formula & system & theory & remark & change on doping in the vacuum-level step (face with the higher vacuum level before doping minus face with the lower vacuum level before doping) [eV] \\
\hline
free-standing (001) slab of monoclinic (P21/c) Hf$_{0.5}$Zr$_{0.5}$O$_2$ with 6 cation layers & 2×1 cell with Hf and Zr in alternating planes, unpassivated surfaces, 2 In replacing Hf and 1 O vacancy per 53-Å² cell, dopants centrally placed & LDA on r2SCAN+rVV10 geometries & not checked against measurements; its sign can depend on which middle layer the dopants took & -0.30 \\